Calculated properties

Task: estimate the r2SCAN result for the (151) facet of aluminum germanide Al$_5$Ge (Cmmm).
Answer: work function φ 4.2 eV

Q: What does r2SCAN give for the (111) facet of calcium palladium antimonide CaPd$_4$Sb$_2$ (P4$_2$/mnm)?
A: The work function φ is 4.1 eV.

Task: estimate the PBEsol result for the (211) facet of full-Heusler Ni$_2$NbGa (NSP calculation).
Answer: work function φ 4.4 eV

Task: estimate the r2SCAN result for the (112) facet of palladium copper antimonide Pd$_6$CuSb (C2/m).
Answer: work function φ 4.9 eV